Simulation summary

According to r²SCAN, a neutral Pd vacancy in SrPd2Zn (space group C2/m) (36-atom cell) has an average outward relaxation of the first-neighbor shell around the defect of 0.020 Å and a largest host-atom relaxation distance of 0.121 Å.

According to r²SCAN, a neutral Al-on-Mg antisite in Mg3Y3PdCuAl (space group P3) (27-atom cell) has an average outward relaxation of the first-neighbor shell around the defect of -0.052 Å and a largest host-atom relaxation distance of 0.137 Å.

At the r²SCAN level, a neutral Au antisite on the In site (Au_In) in InAu2Ca (space group Fm-3m, no. 225) (32-atom cell) shows an average outward relaxation of the first-neighbor shell around the defect of 0.063 Å and a largest host-atom relaxation distance of 0.085 Å.

At the r²SCAN level, a neutral P-site vacancy (V_P) (next to 3 Al and 1 In) in AlInPSb (space group R3m, no. 160) (32-atom cell) shows an average outward relaxation of the first-neighbor shell around the defect of -0.473 Å and a largest host-atom relaxation distance of 2.245 Å.

At the r²SCAN level, a neutral Te-site vacancy (V_Te) (site 1 of 5) in BiLa4Te7 (space group P-4m2, no. 115) (24-atom cell) shows an average outward relaxation of the first-neighbor shell around the defect of -0.009 Å and a largest host-atom relaxation distance of 0.046 Å.

At the r²SCAN level, a neutral Zr antisite on the Ni site (Zr_Ni) (10-fold site) in Ni12Zr (space group I4/mmm, no. 139) (26-atom cell) shows an average outward relaxation of the first-neighbor shell around the defect of 0.098 Å and a largest host-atom relaxation distance of 0.179 Å.

According to r²SCAN, a neutral Te antisite on the S site (Te_S) in La8AsTe4S3 (space group R-3m, no. 166) (32-atom cell) has an average outward relaxation of the first-neighbor shell around the defect of 0.190 Å and a largest host-atom relaxation distance of 0.193 Å.

According to r²SCAN, a neutral As-site vacancy (V_As) (site 2 of 2) in B5P2As2Sb (space group R3m, no. 160) (30-atom cell) has an average outward relaxation of the first-neighbor shell around the defect of 0.147 Å and a largest host-atom relaxation distance of 0.156 Å.

At the r²SCAN level, a neutral Zn vacancy (next to 10 Zn) in SrAuZn11 (space group P-1) (26-atom cell) shows an average outward relaxation of the first-neighbor shell around the defect of -0.113 Å and a largest host-atom relaxation distance of 0.626 Å.

At the r²SCAN level, a neutral Au-site vacancy (V_Au) in Au2Cr (space group I4/mmm, no. 139) (24-atom cell) shows an average outward relaxation of the first-neighbor shell around the defect of -0.066 Å and a largest host-atom relaxation distance of 0.115 Å.

According to r²SCAN, a neutral Sn vacancy (site 1 of 2) in Cd3ZnSn2O8 (space group Pm) (28-atom cell) has an average outward relaxation of the first-neighbor shell around the defect of 0.238 Å and a largest host-atom relaxation distance of 0.358 Å.

At the r²SCAN level, a neutral Mo antisite on the Al site (Mo_Al) (14-fold site) in Al3Mo2V2 (space group R-3m, no. 166) (28-atom cell) (remark: doubtful: the result may have an error that comes from the set-up or the analysis) shows an average outward relaxation of the first-neighbor shell around the defect of -0.003 Å.

At the r²SCAN level, a neutral Pd antisite on the Al site (Pd_Al) in AlPd2Sr (space group P6_3/mmc, no. 194) (32-atom cell) shows an average outward relaxation of the first-neighbor shell around the defect of 0.065 Å and a largest host-atom relaxation distance of 0.079 Å.

At the r²SCAN level, a neutral Rb antisite on the Na site (Rb_Na) in CuNaRbP (space group P2_1/m, no. 11) (32-atom cell) shows an average outward relaxation of the first-neighbor shell around the defect of 0.053 Å and a largest host-atom relaxation distance of 0.263 Å.

According to GGA-PBEsol, a neutral Rh vacancy (next to 3 Ga and 6 Pu) in PuRhGa (space group P31m) (27-atom cell) (remark: not the ground state) has an average outward relaxation of the first-neighbor shell around the defect of -0.015 Å and a largest host-atom relaxation distance of 0.050 Å.

At the r²SCAN level, a neutral Cu antisite on the Si site (Cu_Si) in GaCuSrSi2 (space group I-4m2, no. 119) (25-atom cell) shows an average outward relaxation of the first-neighbor shell around the defect of -0.012 Å and a largest host-atom relaxation distance of 0.132 Å.

According to r²SCAN, a neutral Sb antisite on the Au site (Sb_Au) in AgAuSb (space group F-43m, no. 216) (24-atom cell) has an average outward relaxation of the first-neighbor shell around the defect of 0.134 Å and a largest host-atom relaxation distance of 0.188 Å.

At the r²SCAN level, a neutral Sn antisite on the Se site (Sn_Se) (site 3 of 3) in SnPb5S3Se3 (space group Pm, no. 6) (24-atom cell) shows an average outward relaxation of the first-neighbor shell around the defect of -0.007 Å and a largest host-atom relaxation distance of 0.655 Å.

According to r²SCAN, a neutral Ti-site vacancy (V_Ti) in TiCuAg2S4 (space group I-42m, no. 121) (40-atom cell) has an average outward relaxation of the first-neighbor shell around the defect of -0.378 Å and a largest host-atom relaxation distance of 0.435 Å.

At the r²SCAN level, a neutral Ga antisite on the Pt site (Ga_Pt) (site 3 of 4) in Ga2Pt9Fe (space group P4/mmm, no. 123) (48-atom cell) (remark: not the ground state) shows an average outward relaxation of the first-neighbor shell around the defect of -0.013 Å and a largest host-atom relaxation distance of 0.122 Å.

At the r²SCAN level, a neutral Nb-site vacancy (V_Nb) (site 3 of 3) in Nb10Si6C (space group P-31m, no. 162) (34-atom cell) (remark: doubtful: the result may have an error that comes from the set-up or the analysis) shows an average outward relaxation of the first-neighbor shell around the defect of 0.083 Å.

According to r2SCAN+D3(BJ), a neutral Ti antisite on the Hf site (Ti_Hf) in TiHf2S2Se4 (space group P-3m1, no. 164) (36-atom cell) has an average outward relaxation of the first-neighbor shell around the defect of -0.071 Å and a largest host-atom relaxation distance of 0.165 Å.

According to r2SCAN+rVV10, a neutral Te-site vacancy (V_Te) in PtSeTe (space group P3m1, no. 156) (27-atom cell) has an average outward relaxation of the first-neighbor shell around the defect of 0.033 Å and a largest host-atom relaxation distance of 0.119 Å.

At the r2SCAN+D3(BJ) level, a neutral Ga vacancy (site 1 of 2) in In2GaSe2S (space group P3m1) (36-atom cell) shows an average outward relaxation of the first-neighbor shell around the defect of -0.555 Å and a largest host-atom relaxation distance of 1.136 Å.

At the r²SCAN level, a neutral Rh-site vacancy (V_Rh) in Rh2SrSiGe (space group I4mm, no. 107) (25-atom cell) shows an average outward relaxation of the first-neighbor shell around the defect of -0.193 Å and a largest host-atom relaxation distance of 0.297 Å.

According to GGA-PBEsol, a neutral La vacancy (next to 6 Al, 2 Au and 3 La) in La3AuAl3 (space group C2/m) (42-atom cell) has an average outward relaxation of the first-neighbor shell around the defect of -0.095 Å and a largest host-atom relaxation distance of 0.351 Å.

At the r²SCAN level, a neutral Rh-on-Mg antisite in MgTa4Rh5 (space group P4/mmm) (40-atom cell) shows an average outward relaxation of the first-neighbor shell around the defect of -0.011 Å and a largest host-atom relaxation distance of 0.082 Å.

At the r²SCAN level, a neutral Ru antisite on the Ga site (Ru_Ga) in Ga2Ru2YB (space group P4/mmm, no. 123) (24-atom cell) shows an average outward relaxation of the first-neighbor shell around the defect of 0.003 Å and a largest host-atom relaxation distance of 0.092 Å.

At the r2SCAN+D3(BJ) level, a neutral Ti-on-Sn antisite (site 2 of 3) in TiSn3S2Se6 (space group P3m1) (36-atom cell) shows an average outward relaxation of the first-neighbor shell around the defect of -0.098 Å and a largest host-atom relaxation distance of 0.145 Å.

At the r²SCAN level, a neutral Ag vacancy (site 2 of 2) in AgSAsO (space group P21) (32-atom cell) shows an average outward relaxation of the first-neighbor shell around the defect of -0.186 Å and a largest host-atom relaxation distance of 0.676 Å.

At the r2SCAN+D3(BJ) level, a neutral S-site vacancy (V_S) (site 2 of 6) in Sn2S3Te (space group P1, no. 1) (24-atom cell) shows an average outward relaxation of the first-neighbor shell around the defect of 0.043 Å and a largest host-atom relaxation distance of 0.631 Å.

At the r²SCAN level, a neutral Ir-site vacancy (V_Ir) in IrBaP (space group P2_13, no. 198) (48-atom cell) shows an average outward relaxation of the first-neighbor shell around the defect of 0.199 Å and a largest host-atom relaxation distance of 0.206 Å.